DFT results

Calculations on CuZnO2 [I-42d] with DFT (r2SCAN) yield a cell volume per atom of 11.6 Å^3/atom.